Calculated properties

| formula | space group | system | theory | remark | result |
|---|---|---|---|---|---|
| sapphire (Al2O3) | - | Mo_i, charge +1, spin 1/2, about Ci symmetry, nucleus: Al with 6 O at 1.83 to 2.00 Å, 2.85 Å from the atom with the most spin, mean of 2 alike | r2SCAN on HSE06 geometries | the sign means little, as η is near 1 | quadrupole coupling eQVzz/h of ²⁷Al -2.25 MHz |
| wurtzite AlN | P63mc | B on Al's site next to B on Al's site, charge +1, spin 1/2, about C1 symmetry, nucleus: Al with 4 N at 1.88 to 1.93 Å, 4.29 Å from the atom with the most spin | r2SCAN on HSE06 geometries | - | quadrupole coupling eQVzz/h of ²⁷Al 2.20 MHz; net spin on the atom (in its Voronoi cell) 0.012 electrons |